Simulation summary

According to r²SCAN+rVV10, LaBi₃ (space group I4/mmm, tetragonal) has an interband contribution to ε2 at 3 eV of 13 and an interband contribution to ε2 at 5 eV of 5.9.
At the r²SCAN level, YScCuAg (space group P4mm, tetragonal) shows an interband contribution to ε2 at 0.5 eV of 95, an interband contribution to ε2 at 0.75 eV of 60, an interband contribution to ε2 at 1 eV of 23, an interband contribution to ε2 at 1.25 eV of 11, an interband contribution to ε2 at 1.5 eV of 8.4 and an interband contribution to ε2 at 2 eV of 8.5.
According to r²SCAN, Ca₂Pd₂Ge₃ (space group Cmcm, orthorhombic) has an interband contribution to ε2 at 0.5 eV of 25, an interband contribution to ε2 at 0.75 eV of 21, an interband contribution to ε2 at 1 eV of 19, an interband contribution to ε2 at 1.25 eV of 17, an interband contribution to ε2 at 1.5 eV of 19 and an interband contribution to ε2 at 2 eV of 14.
At the r²SCAN level, LaNiGa₂Al₄ (space group P4/mmm, tetragonal) shows an interband contribution to ε2 at 0.5 eV of 44, an interband contribution to ε2 at 0.75 eV of 40, an interband contribution to ε2 at 1 eV of 29, an interband contribution to ε2 at 1.25 eV of 27, an interband contribution to ε2 at 1.5 eV of 26 and an interband contribution to ε2 at 2 eV of 20.
According to r²SCAN, Zr₂V₃Co (space group R3̄m, rhombohedral) has an interband contribution to ε2 at 0.5 eV of 89, an interband contribution to ε2 at 0.75 eV of 67, an interband contribution to ε2 at 1 eV of 57, an interband contribution to ε2 at 1.25 eV of 55, an interband contribution to ε2 at 1.5 eV of 52 and an interband contribution to ε2 at 2 eV of 27.
According to r²SCAN, HfRh4Zn2In (space group P4/mmm) has an interband contribution to ε2 at 3 eV of 15 and an interband contribution to ε2 at 5 eV of 9.2.
According to r²SCAN, La₃Pd₃In₂Sn (space group Amm2, orthorhombic) has an interband contribution to ε2 at 0.5 eV of 39, an interband contribution to ε2 at 0.75 eV of 29, an interband contribution to ε2 at 1 eV of 27, an interband contribution to ε2 at 1.25 eV of 30, an interband contribution to ε2 at 1.5 eV of 30 and an interband contribution to ε2 at 2 eV of 19.
At the r²SCAN level, CuAu₆Sb (space group P4/mmm, tetragonal) shows an interband contribution to ε2 at 3 eV of 8.9 and an interband contribution to ε2 at 5 eV of 5.8.
According to r²SCAN, Mo₁₂PtGe₃ (space group Pmmm, orthorhombic) has an interband contribution to ε2 at 0.5 eV of 110, an interband contribution to ε2 at 0.75 eV of 65, an interband contribution to ε2 at 1 eV of 50, an interband contribution to ε2 at 1.25 eV of 43, an interband contribution to ε2 at 1.5 eV of 45 and an interband contribution to ε2 at 2 eV of 37.
At the r²SCAN level, LiMgCd6 (space group P-6m2) shows an interband contribution to ε2 at 0.5 eV of 67, an interband contribution to ε2 at 0.75 eV of 56, an interband contribution to ε2 at 1 eV of 56, an interband contribution to ε2 at 1.25 eV of 77, an interband contribution to ε2 at 1.5 eV of 48 and an interband contribution to ε2 at 2 eV of 18.
At the r²SCAN+rVV10 level, CaCoSi (space group P4/nmm, tetragonal) shows an interband contribution to ε2 at 3 eV of 7.7 and an interband contribution to ε2 at 5 eV of 4.1.
According to r²SCAN, Sr₂Pd₃As₃ (space group Immm, orthorhombic) has an interband contribution to ε2 at 3 eV of 8.9 and an interband contribution to ε2 at 5 eV of 6.2.